Within DFT (LDA), the Ga2 Ge1 Mg1 O6 (110) surface [C2/c, no. 15] (12.9 Å film) (remark: doubtful: it includes the strain energy of another functional's geometry) is found to have a surface energy per unit area of 1.24 J m-2.

Within DFT-HSE06, the (010) surface of Sc3Hf2ZrN6 [C2/m] (4.8 Å film) is found to have an average DOS within approximately ±0.2 eV of the Fermi level of 0.371 states/eV per atom.

A 2D sheet of ordered Hf<sub>0.5</sub>Zr<sub>0.5</sub>S<sub>2</sub> [C2/c, no. 15] (1 layer) was studied in HSE06+D3, where its VBM depth below vacuum equals 7.04 eV.

Within DFT-r2SCAN, a neutral Te vacancy (site 2 of 4) in MgCd5S2Te4 [P1] (24-atom cell, from the pure elements) is found to have a formation enthalpy of 2.33 eV.

Te<sub>Sb</sub> in ordered Ga<sub>0.5</sub>Al<sub>0.5</sub>Sb [C222, no. 21] (16.7% Te) was studied in r2SCAN+SOC, where its average DOS within approximately ±0.4 eV of the Fermi level equals 0.339 states/eV per atom.

Al<sub>Ga</sub> in Ga1 Ni1 V1 [P-6m2, no. 187] (1 in 12) was studied in DFT-PBEsol, where its substitution energy equals 0.07 eV.

As<sub>Te</sub> (site 2 of 3) in Cd2 Mg3 Te6 Zn1 [P-4m2, no. 115] (1 in 24) was studied in DFT-HSE06, where its computed gap between the highest occupied and lowest unoccupied levels equals 0.000 eV.

B2 La1 N1 Rh2 [I4/mmm, no. 139] was studied in DFT-HSE06, where its average DOS within approximately ±0.4 eV of the Fermi level equals 0.117 states/eV per atom.

Ni<sub>V</sub> in high-pressure delta-V<sub>2</sub>O<sub>5</sub> (1 in 8) was studied in r2SCAN+rVV10, where its total magnetic moment per cell equals 1 Bohr magnetons and its highest spin moment of any atom equals 0.798 Bohr magnetons.

Co1 Ru1 Si2 Sr2 [P-4m2, no. 115] was studied in OFR2, where its average DOS within approximately ±0.4 eV of the Fermi level equals 0.576 states/eV per atom.

Pd2 Sb1 Sn4 [R-3m, no. 166] was studied in OFR2, where its average DOS within approximately ±0.4 eV of the Fermi level equals 0.450 states/eV per atom.

the Co1 Cu1 Pt2 (11-20) surface [R3m, no. 160] (5.3 Å film) was studied in PBEsol+DMFT, where its computed bandgap energy equals 0.00 eV.

The (010) surface of Zn5SeTe4 [Cm] (4.2 Å film) was studied in DFT-PBEsol, where its VBM depth below vacuum equals 5.44 eV.

Within DFT-r2SCAN, Si substituting for C in ZrTiCSe [P63mc] (1 in 8) is found to have an average DOS within approximately ±0.4 eV of the Fermi level of 0.315 states/eV per atom.

Li1 Na1 Se2 Zn1 [C2/m, no. 12] was studied in SevenNet-0 (machine-learned potential) (remark: without LO-TO splitting), where its highest-frequency Γ mode without LO–TO splitting equals 327 cm-1.

Co substituting for Bi in GeBi2Te4 [R-3m] (1 in 8) was studied in DFT-HSE06, where its computed maximum bandgap in the neighbourhood of the Fermi energy equals 0.947 eV and its computed gap between the highest occupied and lowest unoccupied levels equals 0.947 eV. Measurements on undoped GeBi2Te4 (R-3m) find a band gap of 0.18 eV.